Computed values

[r2SCAN] Ti2NbCo8Al (Fmmm), +2% biaxial strain in the (001) plane: volume = 11.9 Å³ per atom
[r2SCAN] orthorhombic Co3PdPt2 (#38): magnetic moment = 1.22 μB per atom